First-principles data

| Crystal | Symmetry | Case | Method | Remark | Result | expt. |
|---|---|---|---|---|---|---|
| Cu₅AgP | No. 123 | Te dopant on a P site, 1 in 4 | r2SCAN meta-GGA | - | average DOS within approximately ±0.4 eV of the Fermi level 0.317 states/eV per atom | - |
| Ta₂Hf₂Mo₃ZrC₄N₄ | No. 12 | - | optPBE-vdW | - | average DOS within approximately ±0.4 eV of the Fermi level 0.359 states/eV per atom | - |
| AgBa₂B₂O₆ | No. 12 | neutral missing Ag atom, 66-atom cell | r2SCAN meta-GGA | - | average DOS within approximately ±0.4 eV of the Fermi level 0.107 states/eV per atom | - |
| Zn₂AgPd | No. 123 | Cu dopant on a Pd site, 1 in 8 | r2SCAN meta-GGA | - | average DOS within approximately ±0.4 eV of the Fermi level 0.302 states/eV per atom | - |
| Al₂ZrSc₉ | No. 123 | Si dopant on an Al site, 1 in 4 | r2SCAN meta-GGA | - | average DOS within approximately ±0.4 eV of the Fermi level 1.272 states/eV per atom | - |
| γ′-trinickel aluminide | No. 221 | - | r2SCAN meta-GGA | - | average DOS within approximately ±0.4 eV of the Fermi level 0.609 states/eV per atom; spin polarisation in the vicinity of the Fermi level -50.91 %; Voigt–Reuss–Hill shear modulus 102.1 GPa; VRH Young's modulus 262.1 GPa; C11 276.3 GPa; C12 165.8 GPa | shear modulus = 77.8 GPa (L1_2), Young's modulus = 203.1 GPa (polycrystal, 298 K), C11 = 224.3 GPa (cubic, single crystal), C12 = 148 GPa (L1_2, single crystal, 298 K) |
| AlFeGe | No. 131 | - | HSE12 | - | average DOS within approximately ±0.4 eV of the Fermi level 0.330 states/eV per atom; Voigt–Reuss–Hill shear modulus 89.13 GPa; VRH Young's modulus 226.5 GPa; C11 337.1 GPa; C12 42.00 GPa; C13 83.86 GPa | - |
| Sn₃PdBa₃ | No. 2 | - | HSE06 hybrid DFT | - | average DOS within approximately ±0.4 eV of the Fermi level 0.433 states/eV per atom | - |
| α-ferrous molybdate | No. 12 | Al dopant on a Fe site (site 1 of 2), 1 in 4 | r2SCAN meta-GGA | - | average DOS within approximately ±0.4 eV of the Fermi level 0.243 states/eV per atom; spin polarisation in the vicinity of the Fermi level -96.75 %; net spin magnetization integrated over the cell 11 μ_B; maximum spin magnetic moment on a single atom 3.540 μ_B | - |
| Ca2ZnSn | P4/mmm | neutral Sn vacancy, 32-atom cell | HSE12s | - | average DOS within approximately ±0.4 eV of the Fermi level 0.393 states/eV per atom | - |
| MnAuCu6 | P-6m2 | - | WC | not the ground state | average DOS within approximately ±0.4 eV of the Fermi level 0.433 states/eV per atom; spin polarisation in the vicinity of the Fermi level -26.06 %; maximum spin magnetic moment on a single atom 3.811 μ_B | - |
| Mo3NiB3 | Cmcm | Cl substituting for B (next to 2 B), 1 in 18 | DFT-LDA | - | average DOS within approximately ±0.4 eV of the Fermi level 0.459 states/eV per atom | - |